We ran OFR2 on La2PtZnSi2 (P-6m2) (remark: doubtful: it includes the strain energy of another functional's geometry) and found that its E_f is -0.94 eV atom⁻¹.

When Ti4NiAg (P4/mmm) is calculated with PET-OMat-S (machine-learned potential), the E_f is -0.19 eV atom⁻¹.